At the r²SCAN level, Ba2O6RhY (space group Fm-3m) shows an electronic density of states at the Fermi level N(EF) of 0.34 per eV per atom.
At the r²SCAN level, CoSc2Sn6 (space group Cmmm) shows an electronic density of states at the Fermi level N(EF) of 0.43 per eV per atom.
According to r²SCAN, La3Pt4Al2 (space group C2/m) has an electronic density of states at the Fermi level N(EF) of 0.61 per eV per atom.
According to r²SCAN, La3BC2F2 (space group Pnma) has an electronic density of states at the Fermi level N(EF) of 0.20 per eV per atom.
At the r²SCAN level, Cu4HfZn4 (space group I4/mmm) shows an electronic density of states at the Fermi level N(EF) of 0.31 per eV per atom.
According to r²SCAN, CoNi2Sc3 (space group Cmmm) has an electronic density of states at the Fermi level N(EF) of 0.50 per eV per atom.
According to r²SCAN, Ho3InN (space group Pm-3m) has an electronic density of states at the Fermi level N(EF) of 0.36 per eV per atom.
According to r²SCAN, BaCu2In5 (space group Immm) has an electronic density of states at the Fermi level N(EF) of 0.32 per eV per atom.
At the r²SCAN level, LiSr2Ge3 (space group Fmmm) shows an electronic density of states at the Fermi level N(EF) of 0.18 per eV per atom.
At the r²SCAN level, Ag2AsBa8 (space group Cm) shows an electronic density of states at the Fermi level N(EF) of 0.69 per eV per atom.
According to r²SCAN, Al2BLaOs2 (space group P4/mmm) has an electronic density of states at the Fermi level N(EF) of 0.31 per eV per atom.
At the r²SCAN level, Ga3Ir2La2 (space group C2/m) shows an electronic density of states at the Fermi level N(EF) of 0.55 per eV per atom.
At the r²SCAN level, CaPtIn2 (space group Cmcm) shows an electronic density of states at the Fermi level N(EF) of 0.40 per eV per atom.
According to r²SCAN, Al2Pd5 (space group Ibam) has an electronic density of states at the Fermi level N(EF) of 0.32 per eV per atom.
At the r²SCAN level, Ga2PtRu (space group P4/mmm) shows an electronic density of states at the Fermi level N(EF) of 0.24 per eV per atom.
At the r²SCAN level, In5Ir (space group Pmma) shows an electronic density of states at the Fermi level N(EF) of 0.33 per eV per atom.
According to r²SCAN, Ag3Ga2Zn3 (space group C2/m) has an electronic density of states at the Fermi level N(EF) of 0.26 per eV per atom.
At the r²SCAN level, CoGe4Ir3Y2 (space group P-4m2) shows an electronic density of states at the Fermi level N(EF) of 0.54 per eV per atom.
According to r²SCAN, CuYZr (space group P4/nmm) has an electronic density of states at the Fermi level N(EF) of 0.53 per eV per atom.
According to r²SCAN+rVV10, Ba2LaS4Y (space group P2/m) has an electronic density of states at the Fermi level N(EF) of 0.37 per eV per atom.
At the r²SCAN level, AsNi5 (space group Cmmm) shows an electronic density of states at the Fermi level N(EF) of 1.05 per eV per atom.
According to r²SCAN, Co2Hf2Si3Ti (space group Cmcm) has an electronic density of states at the Fermi level N(EF) of 0.57 per eV per atom.
At the r²SCAN level, Au2Dy2Sn (space group P4_2/mnm) shows an electronic density of states at the Fermi level N(EF) of 0.33 per eV per atom.
At the r²SCAN level, BaIn6Pd (space group P4/mmm) shows an electronic density of states at the Fermi level N(EF) of 0.30 per eV per atom.